Simulation summary

Ga4BAs3Sb2 in Cm
functional: DFT-r2SCAN
remark: without LO-TO splitting
highest phonon wavenumber at q = 0 (without LO–TO splitting): 576 cm-1

monoclinic NbP2 in C2/m, No. 12, -1% equibiaxial strain in (001)
functional: PET-OMat-S (machine-learned potential)
remark: without LO-TO splitting
highest phonon wavenumber at q = 0 (without LO–TO splitting): 394 cm-1

monoclinic ordered Sr0.5Ca0.5Se2 in P2/c, No. 13
functional: DFT-PBEsol
remark: without LO-TO splitting
highest phonon wavenumber at q = 0 (without LO–TO splitting): 232 cm-1

tetragonal SrAu2Sn2 in I4/mmm, No. 139
functional: optPBE-vdW
remark: without LO-TO splitting
highest phonon wavenumber at q = 0 (without LO–TO splitting): 130 cm-1

orthorhombic FePt5 in Cmmm, No. 65
functional: PET-OMat-S (machine-learned potential)
remark: without LO-TO splitting
highest phonon wavenumber at q = 0 (without LO–TO splitting): 191 cm-1

Na2AsPS4 in P1
functional: DFT-PBEsol
remark: without LO-TO splitting
highest phonon wavenumber at q = 0 (without LO–TO splitting): 501 cm-1

monoclinic CuAlGaS3Br in Cm, No. 8, sheared by +3% between the [001] and [010] axes
functional: DFT-r2SCAN
remark: without LO-TO splitting
highest phonon wavenumber at q = 0 (without LO–TO splitting): 456 cm-1

monoclinic NiBi2 in C2/m, No. 12, under uniaxial strain of +1.6% in the [001] direction
functional: DFT-r2SCAN
remark: without LO-TO splitting
highest phonon wavenumber at q = 0 (without LO–TO splitting): 214 cm-1

orthorhombic AgNCO in Cmcm, No. 63
functional: HSE06+D3
remark: doubtful: it relaxed to a cell whose proportions differ from the given one's by over 8%; without LO-TO splitting
highest phonon wavenumber at q = 0 (without LO–TO splitting): 2290 cm-1

Pb5ZnSe6 in C2/m
functional: PET-MAD-S 1.6 (machine-learned potential)
remark: without LO-TO splitting
highest phonon wavenumber at q = 0 (without LO–TO splitting): 155 cm-1

monoclinic Li2SiTe3 in Cc, No. 9
functional: DFT-PBEsol
remark: without LO-TO splitting
highest phonon wavenumber at q = 0 (without LO–TO splitting): 391 cm-1

trigonal Zn5CdTe6 in P31m, No. 157
functional: DFT-PBEsol
remark: without LO-TO splitting
highest phonon wavenumber at q = 0 (without LO–TO splitting): 187 cm-1

trigonal MgPt3Ag2 in P-3m1, No. 164
functional: PET-OMat-S (machine-learned potential)
remark: without LO-TO splitting
highest phonon wavenumber at q = 0 (without LO–TO splitting): 259 cm-1

monoclinic LaThN2I in P2_1/m, No. 11, at 1 GPa
functional: DFT-HSE06
remark: without LO-TO splitting
highest phonon wavenumber at q = 0 (without LO–TO splitting): 619 cm-1

monoclinic MoAs2 in C2/m, No. 12, -0.8% equibiaxial strain in (001)
functional: DFT-PBEsol
remark: without LO-TO splitting
highest phonon wavenumber at q = 0 (without LO–TO splitting): 316 cm-1

tetragonal ordered Ba0.25Ca0.75O in P4/mmm, No. 123
functional: DFT-PBEsol
remark: without LO-TO splitting
highest phonon wavenumber at q = 0 (without LO–TO splitting): 498 cm-1

orthorhombic Ga3AlPBi3 in Amm2, No. 38
functional: DFT (LDA)
remark: without LO-TO splitting
highest phonon wavenumber at q = 0 (without LO–TO splitting): 325 cm-1

cubic Fr2KLaI6 in Fm-3m, No. 225
functional: DFT-PBEsol
remark: without LO-TO splitting
highest phonon wavenumber at q = 0 (without LO–TO splitting): 150 cm-1

tetragonal Ir4NbV3 in I4/mmm, No. 139
functional: DFT-PBEsol
remark: without LO-TO splitting
highest phonon wavenumber at q = 0 (without LO–TO splitting): 277 cm-1

trigonal Pb5SnS5Se in P3m1, No. 156, under biaxial strain of +3.6% in the (0001) plane, other dimensions fixed
functional: PET-MAD-S 1.6 (machine-learned potential)
remark: without LO-TO splitting
highest phonon wavenumber at q = 0 (without LO–TO splitting): 229 cm-1

rhombohedral B5PAsSb3 in R3m, No. 160
functional: DFT-PBEsol
remark: without LO-TO splitting
highest phonon wavenumber at q = 0 (without LO–TO splitting): 753 cm-1

rhombohedral MgHg6Te7 in R3m, No. 160, under uniaxial strain of -1.6% in the [0001] direction
functional: PET-MAD-S 1.6+D3(BJ) (machine-learned potential)
remark: without LO-TO splitting
highest phonon wavenumber at q = 0 (without LO–TO splitting): 270 cm-1

monoclinic HgZn2CdSSe3 in Cm, No. 8, +0.75% equibiaxial strain in (001)
functional: DFT-PBEsol
remark: without LO-TO splitting
highest phonon wavenumber at q = 0 (without LO–TO splitting): 267 cm-1

orthorhombic BaS3 in Cmcm, No. 63
functional: DFT-r2SCAN
remark: without LO-TO splitting
highest phonon wavenumber at q = 0 (without LO–TO splitting): 488 cm-1